Calculated properties

RbIrPbH6 [P3m1, #156] by r²SCAN -> mass per unit volume 6.31 g/cm^3, formation energy ΔEcp relative to the most competing phases -2 meV/atom, energy of cohesion 2.95 eV/atom
Cd5Se4I2 [P-3m1, #164] by optB86b-vdW -> mass per unit volume 5.41 g/cm^3, formation energy ΔEcp relative to the most competing phases 161 meV/atom, total DOS at the Fermi energy 0.29 per eV per atom